First-principles data

When Sc5MnPd4 (space group P4/mmm, No. 123) (treated as non-magnetic) is calculated with HSE06, the computed band gap is 0.00 eV.

When RuSe4 (space group C2/m, No. 12) is calculated with HSE06+D3(BJ), the computed band gap is 0.00 eV.

Experimentally, unstrained ZnS (phase not stated) has a band gap of 3.7 eV (bulk). When 15R-ZnS (-1.5% uniaxial deformation along [0001]) is calculated with r2SCAN, the computed band gap is 2.84 eV.

We ran HSE06 on Fe6Co (space group R-3m, No. 166) (at 3 gigapascals) and found that its computed band gap is 0.00 eV.

We ran HSE06 on Rh3Ni3Cu (space group Cm, No. 8) (lattice parameters set to Co3Ni3Cu values) and found that its computed band gap is 0.00 eV.

We ran HSE12 on ScCrW4 (space group Cm, No. 8) and found that its computed band gap is 0.00 eV.

We ran GW (G0W0@HSE06) on B4BiAsSb2 (space group Amm2, No. 38) ((001) in-plane biaxial strain of +1.6%) and found that its computed band gap is 0.93 eV.

When CaLiP (space group P63/mmc, No. 194) (lattice parameters set to SrLiP values) is calculated with HSE06, the computed band gap is 2.24 eV.

We ran r2SCAN on AgNa2AsS4 (space group Pmn21) and found that its computed band gap is 1.91 eV.

We ran r2SCAN on NaBiZr2O6 (space group C2/m) and found that its computed band gap is 3.59 eV.

When Nb4Au3 (space group P6/mmm, No. 191) is calculated with WC, the computed band gap is 0.00 eV.

We ran HSE06 on BaCdBiF (space group P4/nmm, No. 129) (lattice parameters set to BaMgBiF values) and found that its computed band gap is 0.85 eV.

When Pd3Se (space group Cmcm, No. 63) is calculated with PBEsol+DMFT, the computed band gap is 0.00 eV.

When In2Al4N5As (space group P3m1, No. 156) is calculated with WC, the computed band gap is 0.00 eV.

We ran HSE06 on Hf3Nb3Ru4Ir2 (space group P4/mmm, No. 123) and found that its computed band gap is 0.00 eV.

We ran LAK on IrSi (space group Pmmn) and found that its computed band gap is 0.00 eV.

When CuSnZn2O4 (space group Imm2, No. 44) is calculated with r2SCAN+D3(BJ), the computed band gap is 0.00 eV.

When BaMgLa2O5 (space group Immm, No. 71) is calculated with HSE06, the computed band gap is 4.05 eV.

We ran HSE06 on NaBi2TaO6 (space group R3, No. 146) (R3 ordered phase, 46% dissimilar pairs) and found that its computed band gap is 3.75 eV.

We ran HSE06 on TiZrTaSe6 (space group P3m1) (+3% biaxial strain in the (0001) plane, other dimensions held) and found that its computed band gap is 0.00 eV.

When H8NC3Cl (space group P21/c, No. 14) is calculated with r2SCAN, the computed band gap is 6.08 eV.

When Y3Si7 (space group Cmmm, No. 65) (lattice parameters set to Y3Ge7 values) is calculated with BEEF-vdW, the computed band gap is 0.00 eV.

We ran HSE06 on Ge4SeTe3 (space group Cm, No. 8) (applied [010]–[001] shear of +3.6%) and found that its computed band gap is 0.50 eV.

We ran SG4 on In3Ga3P2As4 (space group P3m1, No. 156) ((11-20) in-plane biaxial strain of +0.8%) and found that its computed band gap is 0.00 eV.

We ran r2SCANh on Ge4Sn2SeTe5 (space group P3m1, No. 156) and found that its computed band gap is 0.62 eV.

When Ti6NbAl5 (space group Cmmm, No. 65) ((010) in-plane biaxial strain of +1.6%) is calculated with PBEsol, the computed band gap is 0.00 eV.

When unstrained Gd2O3 (bixbyite, Ia-3) is measured, the band gap is 5.3 eV. We ran HSE06 on hexagonal Gd2O3 ((11-20) in-plane biaxial strain of +0.8%) (remark: doubtful: the k-points may have missed a band edge, or a crossing of bands) and found that its computed band gap is 5.56 eV.

We ran DSH on KH2I (space group P21/m, No. 11) and found that its computed band gap is 7.56 eV.

When Sc5Bi4S (space group I4/mmm, No. 139) is calculated with HSEsol, the computed band gap is 0.00 eV.

When Ta2Si (I4/mcm) is measured, the band gap is 0 eV (metallic, no gap). When Ta2Si (space group I4/mmm, No. 139) is calculated with r2SCAN, the computed band gap is 0.00 eV.

We ran LDA on Hf2CSe MAX phase ((0001) in-plane biaxial strain of +2.4%, no out-of-plane cell relaxation) and found that its computed band gap is 0.00 eV.

When PbSnGePAs (space group P1) is calculated with optB86b-vdW, the computed band gap is 0.00 eV.